DFT results

compound; case; functional; remark; O 1s binding energy shift without final-state effects, relative to the O average in the defect-free film [eV]; change in the atom's initial-state O 1s binding energy on introducing the defect [eV]
amorphous-phase InGaZnO4; "O atom (bonded to 1 In, 1 Ga and 2 Zn; 3.92 Å from the defect) at an O vacancy holding one H (charge -1; as H on metal; the missing O was bonded to 1 In, 1 Ga and 2 Zn; nearest metals Ga at 1.7 Å, Zn at 2.0 Å, Zn at 2.4 Å, In at 3.1 Å and Ga at 3.2 Å)"; r2SCAN; "not checked against measurements; a learned potential made the glass; it may ionize in a larger cell; metals trap two of the electrons, and in HSE06 such forms are almost never as stable as charge +1; without the cell's charged background, about 0.2 eV higher per unit of positive charge; with the core hole its sign may differ"; -0.37; -0.18